Simulation summary

trigonal Ga$_3$InAs$_4$ (space group P3m1) by HSE12 → theoretical lowest direct band-gap energy E$_{dir}$ 1.067 eV [lab value: In0.25Ga0.75As (alloy, F-43m): band gap = 1.18 eV (film, strained on GaAs, optical measurement)]